Calculated properties

crystal  symmetry  system  experimental value  functional  remark  γ_surf [J/m2]
cubic sodium selenoantimonate  -  (0 0 1) surface, thickness t = 14.8 Å  -  r2SCAN+D4  doubtful: it includes the strain energy of another functional's geometry  0.30
cubic chromium (Cr)  Im-3m  (0 0 1) surface, thickness t = 8.5 Å  Cr (bcc, Im-3m): mean surface energy 2.2 J/m²  rev-vdW-DF2  doubtful  3.94
orthorhombic VTiO4  Cmmm  (0 1 0) surface, thickness t = 13.2 Å  -  DFT (LDA)  doubtful: it includes the strain energy of another functional's geometry  0.65
rhombohedral ordered Cd0.5Zn0.5S  R3m  (11-20) surface, thickness t = 4.0 Å  -  DFT-PBE  -  0.26
HgSnCO  R3m  (11-20) surface, 10.9 Å film  -  DFT (r2SCAN)  doubtful: it includes the strain energy of another functional's geometry  1.15
orthorhombic ordered CdS0.8Se0.2  Imm2  (1 0 0) surface, thickness t = 8.3 Å  -  DFT-PBEsol  -  0.40
monoclinic GaInPAs  Cm  (0 1 0) surface, thickness t = 4.1 Å  -  DFT-PBE  -  0.43
alpha-vanadium pentoxide  -  (0 1 0) surface, thickness t = 5.8 Å  -  DFT (LDA)  doubtful: it includes the strain energy of another functional's geometry  0.99
zinc-blende GaN  F-43m  (110) surface, 7.9 Å film  -  DFT-PBE  doubtful: it includes the strain energy of another functional's geometry  1.83
rutile vanadium dioxide  P42/mnm  (1 0 0) surface, thickness t = 9.2 Å  -  PET-OMat-S (machine-learned potential)  -  1.03
rhombohedral Fe2MoHfSb2  R3m  (11-20) surface, thickness t = 4.2 Å  -  PET-OMat-S (machine-learned potential)  -  1.55
ε-iron  -  (10-11) surface, thickness t = 11.2 Å  Fe (Im-3m): mean surface energy 2.1 J/m² (generally measured just below the melting point)  DFT-PBE  doubtful  3.30
In3PAs2  P3m1  (11-20) surface, 4.3 Å film  -  DFT (LDA)  doubtful: it includes the strain energy of another functional's geometry  0.56
Ti3NbCN3  R3m  (11-20) surface, 7.6 Å film  -  DFT (r2SCAN)  doubtful: it includes the strain energy of another functional's geometry  3.03
rhodium (Rh)  -  (1 1 1) surface, thickness t = 4.4 Å  -  DFT (r2SCAN)  -  2.16
orthorhombic W5Ti  Cmmm  (0 1 0) surface, thickness t = 6.7 Å  -  EAM (force field)  -  2.68
orthorhombic Pd3Rb2Se4  Fddd  (0 1 0) surface, thickness t = 11.3 Å  -  DFT-PBE  -  0.64
tetragonal indium bismuthide (InBi)  P4/nmm  (1 0 0) surface, thickness t = 14.9 Å  -  MS2  doubtful: it includes the strain energy of another functional's geometry  0.55
trigonal In6AsP2Sb3  P31m  (10-10) surface, thickness t = 13.4 Å  -  WC  doubtful: it includes the strain energy of another functional's geometry  0.39
titanium nitride (TiN)  -  (0 0 1) surface, thickness t = 18.9 Å  -  DFT (LDA)  doubtful: it includes the strain energy of another functional's geometry  1.74
trigonal ordered In0.5Al0.5N  P3m1  (11-20) surface, thickness t = 8.3 Å  -  DFT (r2SCAN)  doubtful: it includes the strain energy of another functional's geometry  1.53
GeTiO4  Cmmm  (100) surface, 9.7 Å film  -  DFT (LDA)  doubtful: it includes the strain energy of another functional's geometry  0.94
orthorhombic MgHg2STe2  Imm2  (1 0 0) surface, thickness t = 6.7 Å  -  PET-MAD-S 1.6+D3(BJ) (machine-learned potential)  -  0.43
MgCdSe2  R3m  (11-20) surface, 8.6 Å film  -  PBE+D3(BJ)  doubtful: it includes the strain energy of another functional's geometry  0.58